Calculated properties

orthorhombic ordered Ta0.75Nb0.25P [Pmm2]
functional: GAM
electronic DOS in a window of about ±0.4 eV centered on the Fermi energy: 0.179 states/eV per atom

trigonal NbTa4Ti3C4 [P3m1], substitutional tungsten impurity at the niobium site (W_Nb), on 1 of 4 sublattice sites
functional: HSE06 hybrid DFT
electronic DOS in a window of about ±0.4 eV centered on the Fermi energy: 0.427 states/eV per atom